* YNiIn2(021) surface (Cmcm), no spin: DFT-r2SCAN surface energy 1.16 J/m2
* η-Zr3Zn3O(100) surface: DFT-r2SCAN surface energy 1.77 J/m2